First-principles data

Compound, Space group, Case, Method, Remark, "Log10 of the equilibrium pairing constant (the pairs' concentration over the product of the lone atoms', all per host atom, in dilute solution at 100 °C)", "Log10 of the equilibrium pairing constant (the pairs' concentration over the product of the lone atoms', all per host atom, in dilute solution at 400 °C)"
Cu, Fm-3m, "complex formed by two interstitial boron atoms, 108 atoms in the defect-free supercell", RPBE on rescaled r2SCAN geometries, "not checked against measurements; the lone B has another site of nearly the same energy; the interaction reaches far, so further shells and periodic images may matter; only an order of magnitude, with no vibrational entropy", 5.8, 3.6